DFT results

RuAgCu2 (11-20) surface in P3m1, #156, 5.3 Å thin film | PBEsol | ⟨d_NN⟩ 2.470 angstrom | vertical distance between the film's topmost and bottommost nuclei 4.349 angstrom | minimum interatomic distance 2.396 angstrom